First-principles data

1. amorphous SiO_x (x = 1.5) in a supercell of composition Si44O66, reaction Si-O + NH3 → Si-NH2 + H-O of one molecule with one Si-O bond, at a single Si–O bond (length 1.63 Å) picked for a low-lying product, the Si attacked having 4 O bonded and the O leaving having 2 Si, angled 153° to the bond, TS: r²SCAN+rVV10 (remark: the glass is a bond-switching model) imaginary frequency (rest of the glass fixed) 180 cm⁻¹, Si(attacked)–O(leaving) distance 2.42 Å, separation between the Si under attack and the incoming molecule's N 1.84 Å, distance between the attacking molecule's nitrogen and the transferring hydrogen 1.09 Å, distance between the leaving O and the transferred H 1.52 Å
2. borophosphosilicate glass with three B and two P to 14 Si (modelled as Si28B6P4O75), reaction B-O + CH3OH → B-OCH3 + H-O of one molecule with one B-O bond, at one 1.36 Å bond picked as typical, with the attacked B bonded to 3 O, and the leaving O to 1 B and 1 Si at an angle of 139° to the bond, at the transition state: r²SCAN+rVV10 (remark: the glass is a bond-switching model) imaginary frequency (rest of the glass fixed) 1155 cm⁻¹, B(attacked)–O(leaving) distance 1.61 Å, separation between the B under attack and the incoming molecule's O 1.51 Å, distance between the attacking molecule's oxygen and the transferring hydrogen 1.27 Å, distance between the leaving O and the transferred H 1.19 Å
3. hydrogenated amorphous silicon, with 10% H (modelled as H12Si108), reaction Si-H + NH3 → Si-NH2 + H2 of one molecule with one Si-H bond, at one 1.5 Å bond picked as typical, with the attacked Si bonded to H at 1.50, Si at 2.33, Si at 2.35 and Si at 2.48 Å, and the leaving H to 1 Si, at the transition state: r²SCAN+rVV10 (remark: a learned potential made the glass; the highest of 2 saddles) imaginary frequency (rest of the glass fixed) 1188 cm⁻¹, Si(attacked)–H(leaving) distance 2.61 Å, separation between the Si under attack and the incoming molecule's N 1.82 Å, distance between the attacking molecule's nitrogen and the transferring hydrogen 1.28 Å, leaving-H to transferred-H distance 1.06 Å
4. amorphous Al2SiO5, reaction Al-O + HBr → Al-Br + H-O of one molecule with one Al-O bond, at one 1.92 Å bond picked for a low transition state and for a low product, with the attacked Al bonded to 5 O, and the leaving O to 3 Al at angles of 124° and 127° to the bond, at the transition state: r²SCAN+rVV10 (remark: a learned potential made the glass) imaginary frequency (rest of the glass fixed) 162 cm⁻¹, Al(attacked)–O(leaving) distance 2.12 Å, separation between the Al under attack and the incoming molecule's Br 2.97 Å, distance between the attacking molecule's bromine and the transferring hydrogen 1.51 Å, distance between the leaving O and the transferred H 1.54 Å
5. hydrogen-free a-SiOC containing 9 at.% carbon (Si42C10O64 cell), reaction Si-C + CH3OH → Si-OCH3 + H-C of one molecule with one Si-C bond, at one 1.95 Å bond picked as typical, with the attacked Si bonded to 2 O and 2 C, and the leaving C to 4 Si at angles of 96°, 103° and 127° to the bond, at the transition state: r²SCAN+rVV10 (remark: the glass is a bond-switching model) imaginary frequency (rest of the glass fixed) 1117 cm⁻¹, Si(attacked)–C(leaving) distance 2.49 Å, separation between the Si under attack and the incoming molecule's O 1.79 Å, distance between the attacking molecule's oxygen and the transferring hydrogen 1.16 Å, distance between the leaving C and the transferred H 1.44 Å
6. organosilicate glass (SiCOH) with CH2 as a quarter of its bridges (modelled as Si32C16O48H32), reaction Si-C + CH3OH → Si-OCH3 + H-C of one molecule with one Si-C bond, at one 1.85 Å bond picked as typical, with the attacked Si bonded to 2 O and 2 C, and the leaving C to 2 H and 2 Si at angles of 109°, 109° and 110° to the bond, at the transition state: r²SCAN+rVV10 (remark: the glass is a bond-switching model) imaginary frequency (rest of the glass fixed) 859 cm⁻¹, Si(attacked)–C(leaving) distance 2.17 Å, separation between the Si under attack and the incoming molecule's O 1.86 Å, distance between the attacking molecule's oxygen and the transferring hydrogen 1.34 Å, distance between the leaving C and the transferred H 1.28 Å
7. amorphous Hf2Si2O5N2, reaction Si-O + H2 → Si-H + H-O of one molecule with one Si-O bond, at one 1.64 Å bond picked for a low transition state, with the attacked Si bonded to 3 O and 1 N, and the leaving O to 1 Si and 2 Hf at angles of 90° and 138° to the bond, at the transition state: r²SCAN+rVV10 (remark: a learned potential made the glass; other bonds change too; the attacked bond doesn't fully break) imaginary frequency (rest of the glass fixed) 871 cm⁻¹, Si(attacked)–O(leaving) distance 1.69 Å, interatomic distance from the attacked Si center to the attacking H of the reacting molecule 2.55 Å, H–H separation between the attacking and transferring atoms of the molecule 1.26 Å, distance between the leaving O and the transferred H 1.12 Å